Simulation summary

r2SCAN+U predicts that Cs<sub>7</sub>V<sub>2</sub>I<sub>5</sub>Br<sub>6</sub> [C2/m] has a density of 3.85 g/cm³ and an energy above competing phases of 37 meV/atom.

r2SCAN+rVV10 predicts that ordered KW<sub>1.5</sub>Mo<sub>1.5</sub>Te<sub>3</sub> [P2<sub>1</sub>/m] has a density of 7.54 g/cm³, an energy above competing phases of -2 meV/atom and a cohesive energy of 4.77 eV/atom.

DFT-PBE predicts that ZrTiBi [I4/mmm] has a formation energy of -0.28 eV/atom.

hybrid DFT (HSE06) predicts that Fe<sub>2</sub>VO<sub>5</sub> [C2/c] has a theoretical band gap of 1.34 eV.